crystal  space group  system  theory  remark  result
quartz (SiO2)  P3221, no. 154  carbon replacing silicon adjacent to potassium in an interstitial position  HSE06  shallow levels aren't counted  q_max (most positive stable charge) 2 e
ordered Mg0.25Zn0.75O  Cm, no. 8  zinc-site vacancy, site 2a at 0.5 0 0.49, in the growth that favours it most  r²SCAN with HSE06 band edges  further charges may be stable  formation energy ΔEf with the Fermi level at the center of the bandgap 3.75 eV
Co2GdBaO5  P4/mmm, no. 123  (101) slab, half a plane of Ba termination above O  r²SCAN  -  isotropic part of the surface stress tensor (positive for tension) 2.2 N/m
C6H6CdN8O4  C2/c, no. 15  (001) slab, O (out of CO2N2) termination above CON2 (out of CO2N2), H, CNH, NH, CdC2, NH, CNH, H and CO2N2, from the bulk band edges  r²SCAN+rVV10  -  electron affinity (EA) 3.3 eV
wurtz-stannite ZnCu2SiS4  -  (010) slab, Cu2S2 termination above SiS, from the bulk band edges  HSE06  -  electron affinity (EA) 3.1 eV
chalcopyrite ZnSiP2  I-42d  interstitial P, in the growth that favours it most  r²SCAN with HSE06 band edges  -  formation energy in the +3 charge state with the Fermi level at the valence band maximum 2.86 eV; formation energy in the +2 charge state with the Fermi level at the valence band maximum 2.40 eV; formation energy in the +1 charge state with the Fermi level at the valence band maximum 2.56 eV; formation energy in the 0 charge state with the Fermi level at the valence band maximum 3.51 eV; formation energy in the -1 charge state with the Fermi level at the valence band maximum 4.86 eV
Sr3Al2SnSi  Immm, no. 71  randomly mixed alloy  r²SCAN  -  average volume per atom 30 Å³ per atom
ordered BeSnAs1.5P0.5  C2, no. 5  hydrogen in an interstitial position  r²SCAN with HSE06 band edges  -  charge-state transition level (+1/−1) referenced to the VBM 0.87 eV; charge-state transition level (+1/−1) under the CBM 0.49 eV
In2ZnRh4Y  P4/mmm, no. 123  (100) slab, Rh2ZnIn termination above YRh2In  r²SCAN  -  vacuum work function 4.5 eV
C11b Ni2Ta  -  (101) slab, Ni termination above Ta  r²SCAN  -  isotropic part of the surface stress tensor (positive for tension) 2.5 N/m
Al2Co3Mn  P-3m1, no. 164  (10-11) slab, Mn2Al termination above 3 Co  r²SCAN  -  vacuum work function 4.1 eV
RbGaCr2O8  C2/m  (11-2) surface, ending in O over O and 2 O, from the bulk band edges  r²SCAN  -  electron affinity (EA) 5.4 eV
ZnBa2F6  I4/mmm, no. 139  erbium replacing barium, in the growth that favours it most  r²SCAN with HSE06 band edges  -  formation energy ΔEf with the Fermi level at the center of the bandgap -0.31 eV
C6H12N2NiO6  P21, no. 4  (100) slab, H (out of CH2) termination above half a plane of H, OH (out of COH), C (out of COH), half a plane of H, CH (out of CH2), C, H and N  r²SCAN+U+rVV10  -  theoretical surface bandgap Eg 3.00 eV
Sn3CdCs2Se8  P212121, no. 19  cobalt replacing tin, site 4a at 0.23 0.43 0.98  DD-RSH-CAM  -  acceptor ionization energy (0/−1) 0.53 eV; charge-state transition level (0/−1) under the CBM 2.08 eV; charge-state transition level (−1/−2) referenced to the VBM 1.25 eV; charge-state transition level (−1/−2) under the CBM 1.36 eV
ScF3  Pm-3m, no. 221  lithium in an interstitial position  r²SCAN with HSE06 band edges  further charges may be stable  charge-state transition level (+1/0) referenced to the VBM 6.80 eV; donor ionization energy (+1/0) 2.00 eV